First-principles data

formula	symmetry	case	functional	result
CdHgZn2Te4	P-4m2	-	SevenNet-l3i5 (machine-learned potential)	lowest zone-centre optic mode frequency (negative when imaginary) 28.13 cm⁻¹
V4AlSnC2	P-6m2	-	PBEsol	lowest zone-centre optic mode frequency (negative when imaginary) 92.17 cm⁻¹
Cd2HgZnS4	P-4m2	-	Stillinger-Weber (force field)	lowest zone-centre optic mode frequency (negative when imaginary) 63.69 cm⁻¹
La3YBi4	Cmmm	-	HSE06	lowest zone-centre optic mode frequency (negative when imaginary) 48.02 cm⁻¹
Ti2V3C4	C2/m	-	r2SCAN	lowest zone-centre optic mode frequency (negative when imaginary) 214.7 cm⁻¹
Ba4O3	P-43m	+3.6% biaxial strain in the (111) plane, other dimensions held	PBEsol	lowest zone-centre optic mode frequency (negative when imaginary) 79.15 cm⁻¹
Pb2Sn2HgS5	Cm	-	HSE06	lowest zone-centre optic mode frequency (negative when imaginary) 26.64 cm⁻¹
BaRh2Sn	R-3m	-	MACE-MPA-0 (machine-learned potential)	lowest zone-centre optic mode frequency (negative when imaginary) 38.23 cm⁻¹
Pd2AuSn	Fm-3m	-	SevenNet-0 (machine-learned potential)	lowest zone-centre optic mode frequency (negative when imaginary) 69.22 cm⁻¹
TaNiAs	P6_3/mmc	-	PBEsol	lowest zone-centre optic mode frequency (negative when imaginary) 76.09 cm⁻¹
In3Ga2AlN6	P3m1	-	GFN1-xTB (tight binding)	lowest zone-centre optic mode frequency (negative when imaginary) 39.86 cm⁻¹
BaMg2In2	I4/mmm	lattice parameters set to BaMg2Au2 values	HSE06	lowest zone-centre optic mode frequency (negative when imaginary) 88.12 cm⁻¹
YScGe2O7	C2	-	r2SCAN	lowest zone-centre optic mode frequency (negative when imaginary) 91.56 cm⁻¹; average high-frequency dielectric constant 3.468; long-wavelength index of refraction (isotropic average) 1.862
TiPdCuGa	F-43m	-	r2SCAN	lowest zone-centre optic mode frequency (negative when imaginary) 118.3 cm⁻¹
ZrHfNbN3	P3m1	-1.5% biaxial strain in the (0001) plane	r2SCAN	lowest zone-centre optic mode frequency (negative when imaginary) 120.9 cm⁻¹
BeCN2	I-42d	at 6 gigapascals	PBEsol	lowest zone-centre optic mode frequency (negative when imaginary) 124.7 cm⁻¹; direction-averaged lattice contribution to the thermal conductivity at room temperature 28.17 W/m·K; lattice thermal conductivity κ_⊥ (normal to c) at room temperature 21.62 W/m·K; lattice thermal conductivity κ_L along c at room temperature 41.25 W/m·K; mean κ_lat of the monoisotopic crystal at room temperature 28.22 W/m·K